{"formula": "LaLuCu2O2Se2", "sg": "P4mm", "case": "+1% biaxial strain in the (100) plane", "xc": "r²SCAN", "remark": "without LO-TO splitting", "top optical phonon [cm-1]": 491}
{"formula": "Nb5Ir", "sg": "Cmmm", "xc": "SevenNet-l3i5 (machine-learned potential)", "remark": "without LO-TO splitting", "top optical phonon [cm-1]": 196}
{"formula": "Zr2CSn", "sg": "R-3m", "xc": "HSE", "remark": "without LO-TO splitting", "top optical phonon [cm-1]": 581}
{"formula": "C54 TiGe2", "sg": "Fddd", "case": "-1% uniaxial strain along [001]", "xc": "r²SCAN", "remark": "without LO-TO splitting", "top optical phonon [cm-1]": 326}
{"formula": "ScZrRuPt", "sg": "F-43m", "case": "+1% biaxial strain in the (001) plane", "xc": "GGA-PBEsol", "remark": "without LO-TO splitting", "top optical phonon [cm-1]": 261}
{"formula": "YLuNb2O8", "sg": "Cm", "xc": "GGA-PBEsol", "remark": "without LO-TO splitting", "top optical phonon [cm-1]": 845}
{"formula": "TiMo3Si2C6", "sg": "P3m1", "case": "-1.5% uniaxial strain along [0001]", "xc": "r²SCAN", "remark": "without LO-TO splitting", "top optical phonon [cm-1]": 785}
{"formula": "LuS2", "sg": "C2/m", "xc": "r²SCAN", "remark": "without LO-TO splitting", "top optical phonon [cm-1]": 525}
{"formula": "MgO4", "sg": "P2/m", "xc": "r2SCAN+D3(BJ)", "remark": "without LO-TO splitting", "top optical phonon [cm-1]": 1563}
{"formula": "AgMnO2", "sg": "C2/m", "case": "-2% biaxial strain in the (100) plane", "xc": "HSE", "remark": "not the ground state; without LO-TO splitting", "top optical phonon [cm-1]": 675}
{"formula": "SrTaIr", "sg": "P4/nmm", "xc": "GGA-PBEsol", "remark": "without LO-TO splitting", "top optical phonon [cm-1]": 193}
{"formula": "Zr2BTe", "sg": "R-3m", "xc": "HSE12s", "remark": "without LO-TO splitting", "top optical phonon [cm-1]": 520}